First-principles data

1. 2-atom copper cluster adsorbed on the (2×1)-reconstructed Si(100) surface passivated by one OH and one H per dimer, with all OH aligned on one side of the row, unreacted with the surface: r²SCAN+rVV10 (remark: this method missed its lab check; an atom lies within the surface) energy of the heaped or upright form less the flat-lying form 0.28 eV